DFT results

We ran PBE+U on monoclinic double perovskite Gd$_{2}$CoMnO$_{6}$ and found that its net magnetization is 2.00 Bohr magnetons per atom.
When Li$_{5}$VP$_{2}$O$_{9}$ (space group I4/mcm, tetragonal) (under biaxial strain of +0.5% in the (100) plane) is calculated with MACE-MPA-0 (machine-learned potential), the volume per atom is 10.5 Å³ per atom.
We ran revPBE on Mn$_{2}$BiCl (space group P3m1, trigonal) (at 6 GPa) and found that its calculated band-gap energy is 0.00 eV.
We ran PET-OMAD-S (machine-learned potential) on Y$_{2}$ScGaAlN$_{5}$ (space group Cm, monoclinic) (+0.75% axial strain in the [100] direction) and found that its energy relative to the unstrained structure is 0.503 meV per atom and its σ$_{uniaxial}$ (tensile > 0) is 1.928 GPa.